Calculated properties

crystal & symmetry & case & theory & remark & theoretical energy band gap [eV] \\
\hline
trigonal YAl$_5$N$_6$ & P$\bar{3}$m1 & at 12 GPa & DFT-PBEsol & doubtful: the gap is so narrow that the bands may be crossed or inverted & 0.06 \\